Computed values

A F–Nb defect pair (F$_{\mathrm{i}}$–Nb$_{\mathrm{Hf}}$) in monoclinic HfO$_{2}$ (P2$_{1}$/c) (charge -1, spin 1/2, about C1 symmetry, nucleus: Nb with 7 O at 2.02 to 2.35 Å and 1 F at 2.50 Å, part of the defect and with the most spin) was studied in HSE06 (remark: transition-metal guests' couplings missed their lab check; much of the isotropic part may be the PAW potential's error; the PAW potential put a test molecule's isotropic part far off; the orbital term is left out, and may be large), where its ⁹³Nb HFC principal value (smallest in magnitude) equals -115 MHz, its intermediate-magnitude principal value of the ⁹³Nb hyperfine tensor equals -289 MHz, its ⁹³Nb HFC principal value (largest in magnitude) equals -484 MHz and its core contribution to the ⁹³Nb Fermi contact term equals -50.4 MHz.